A neutral B vacancy (site 6 of 6) in B2NP (space group Cm) (24-atom cell) was studied in GGA-PBEsol, where its largest shift of a host atom equals 0.490 Å.

The (110) face of MnNiO₂ (space group P4/mmm) (6.5-Å-thick slab) was studied in DFT-LDA (remark: not the ground state), where its largest spin moment on one atom equals 4.324 μB.

The (001) face of B1 PbSe (12.4-Å-thick slab) was studied in GGA-PBE (remark: doubtful: it includes the strain energy of another functional's geometry), where its surface energy equals 0.16 J/m².

Within GGA-PBEsol, Ge₃C₂S₂ (space group P3) (remark: doubtful: the cell's symmetry or starting geometry may have kept it from a lower structure) is found to have a density of states within about 0.4 eV of the Fermi level of 0.193 states/eV per atom.

Within GGA-PBEsol, a two-dimensional (2D) nanosheet of Sn₃TeSe₅ is found to have a computed band gap of 0.55 eV.

A two-dimensional (2D) nanosheet of Sb₂STe₂ (space group R3m) (number of layers: 1) was studied in PBE+D3(BJ), where its cleavage energy equals 0.48 J/m².

A phosphorus substitutional (P_C) (site 1 of 2) in graphite (C) (space group P6₃/mmc) (substitution level 1/36) was studied in DFT-LDA (remark: doubtful: it includes the strain energy of another functional's geometry), where its substitution energy equals 3.33 eV.

The (11-20) face of In₂GaAs₃ (space group P3m1) (8.5-Å-thick slab) was studied in GGA-PBE, where its ionization potential equals 4.94 eV.

Within MS2, Hf₃Fe₃Pb₂Ge (space group P-6) is found to have a largest spin moment on one atom of 1.752 μB.

Substitutional oxygen on the boron site (O_B) in LuNi₂B₂C (space group I4/mmm) (substitution level 1/10) was studied in GGA-PBEsol, where its substitution energy equals 1.23 eV.

Within r²SCAN, a neutral Sn vacancy in α-SnO (space group P4/nmm) (under -0.75% of biaxial strain in the (001) plane, 32-atom cell) is found to have a density of states within about 0.4 eV of the Fermi level of 0.102 states/eV per atom.

A neutral niobium vacancy defect (v_Nb) in ordered Ta₀.₅Nb₀.₅C (space group Pmma) (vs. pure elements, 32 atoms/cell) was studied in GGA-PBEsol, where its formation energy equals 5.34 eV.

Substitutional zirconium on the scandium site (Zr_Sc) in ScCl₃ (space group R-3) (with 12.5% zirconium) was studied in r2SCAN+D3(BJ), where its net spin moment of the cell equals 0.998 μB and its largest spin moment on one atom equals 0.581 μB.

The (001) face of α-cristobalite GeO₂ (7.3-Å-thick slab) was studied in revPBE (remark: doubtful: it includes the strain energy of another functional's geometry), where its surface energy equals 1.30 J/m².

Within PW91+SOC, a two-dimensional (2D) nanosheet of SnSeTe is found to have a density of states within about 0.4 eV of the Fermi level of 0.358 states/eV per atom.

The (110) face of SrHfZn₂ (space group P4/mmm) (7.4-Å-thick slab) was studied in MACE-MPA-0 (machine-learned potential), where its surface energy equals 0.72 J/m².

Within HSE06@PBE, the (010) face of Ga₂AlAs₃ (space group Imm2) (18.1-Å-thick slab) is found to have an ionization potential of 5.45 eV.

The (11-20) face of Cd₂ZnTe₃ (space group P3m1) (9.2-Å-thick slab) was studied in HSE06@PBE, where its computed band gap equals 2.12 eV.

The (11-20) surface of PbCdSeTe (space group R3m) (4.3 Å film) was studied in r²SCAN, where its mean distance to the nearest neighbour equals 2.700 Å, its distance between the film's outermost nuclei equals 2.724 Å and its shortest distance between two atoms equals 2.608 Å.

The (001) face of Si (d_slab = 5.4 Å, hydrogen termination) was studied in DFT-LDA, where its computed band gap equals 1.95 eV. In experiments on bulk Si (adamantine, Fd-3m), the band gap is 1.12 eV (300 K).

The (11-20) face of ordered YSc₀.₅Al₀.₅N₂ (space group R3m) (6.6-Å-thick slab) was studied in GGA-PBE, where its electron affinity equals 2.00 eV.

Within GGA-PBE, the (11-20) face of ordered Sc₀.₅In₀.₂₅Al₀.₂₅N (space group P3m1) (6.9-Å-thick slab) is found to have a surface energy of 1.33 J/m².

ordered Al₀.₅Ga₁.₅O₃ (space group Cm) was studied in MACE-MPA-0 (machine-learned potential), where its energy of mixing from Al2O3 and Ga2O3 in the C2/m structure equals 1.061 meV/atom.

Within HSE, the (11-20) face of Zn₃S₂Se (space group P3m1) (7.7-Å-thick slab) is found to have an ionization potential of 6.59 eV.